First-principles data

strontium calcium cadmium bromide SrCaCd2Br8, 2D form
functional: MACE-MPA-0 (machine-learned potential)
alloy formation energy referenced to the corresponding CaCdBr4 and SrCdBr4 sheets: 1.766 meV atom⁻¹